First-principles data

| formula | space group | method | result |
|---|---|---|---|
| SrMgC2O6 | R-3 | r²SCAN | lowest q = 0 optical phonon frequency ν_opt (minus sign if imaginary) 89.79 cm^-1 |
| ZrGeO4 | I-4m2 | GGA-PBEsol | lowest q = 0 optical phonon frequency ν_opt (minus sign if imaginary) 152.7 cm^-1; orientationally averaged electronic relative permittivity εr,∞ 4.423; n∞ (orientational average) 2.103; optical birefringence (extraordinary minus ordinary) 0.022 |